Simulation summary

compound  case  method  remark  mean defect-induced phonon scattering rate at 0.5 THz [ns⁻¹]  mean defect-induced phonon scattering rate at 1 THz [ns⁻¹]  mean defect-induced phonon scattering rate at 1.5 THz [ns⁻¹]  mean defect-induced phonon scattering rate at 2 THz [ns⁻¹]  mean defect-induced phonon scattering rate at 3 THz [ns⁻¹]  mean defect-induced phonon scattering rate at 4 THz [ns⁻¹]
ZB gallium arsenide  Pt_Ga defect, charge -1, no free-carrier scattering, 1e20 defects/cm³  r2SCAN + T-matrix and Boltzmann transport  this method missed its lab check on dopants that give free carriers; the defect's scattering is probably a little low; rough, as its electronic state depends on the k-points; sensitive to a small gap between the defect's levels  0.13  5.4  64  98  61  27